[PBEsol on HSE06 geometries] monoclinic HfO2 (space group P21/c), S on O's site next to a vacancy of O, charge +1, spin 1/2, on the O site with 3 Hf at a mean 2.08 Å and the O site with 3 Hf at a mean 2.08 Å, about C1 symmetry: net spin on all the Hf atoms = 0.62 electrons, net spin on all the O atoms = 0.31 electrons, net spin on all the S atoms = 0.08 electrons